Calculated properties

Within r2SCAN ΔSCF on r2SCAN+rVV10 geometries, a surface O atom (bonded to 2 H and Hf; donating an H bond to F; 0.2 Å above the adsorbate-free surface's top heavy atom) beside reacted HF (split into F (on Hf) and H (on O)) on hydroxylated monoclinic HfO2(-111), with 2.3 terminal OH, 2.3 bridging OH and 2.3 H2O per nm² (coverage 0.76 per nm²) (remark: its lab check passed, but had no case like this; other products may be lower) is found to have an O 1s BE (vs. E_vac of the adsorbate-free surface, one-point calibration to experiment) of 538.57 eV, a ΔEB(O 1s) relative to the substrate line of 3.83 eV, an O 1s core-level shift excluding final-state screening, relative to the same line of the substrate of 1.85 eV and a final-state term of ΔEB(O 1s) relative to the substrate peak of 1.98 eV.
Within HSE06 ΔSCF on r2SCAN+rVV10 geometries, a surface O atom (bonded to Si, and to Mg of the adsorbate; 0.3 Å below the adsorbate-free surface's top heavy atom) beside the adsorbed product of the step O-Mg(EtCp)* + O3 → O-Mg(EtCpO3)* (earlier: Mg(EtCp)2 binds at O-H and loses EtCp as EtCpH) on α-cristobalite SiO2(101) with 4.9 single silanols per nm² (coverage 0.61 per nm²) (remark: its lab check passed, but had no case like this; the product may have lower forms) is found to have an O 1s BE (vs. E_vac of the adsorbate-free surface, one-point calibration to experiment) of 535.71 eV and a ΔEB(O 1s) relative to the substrate line of -2.24 eV.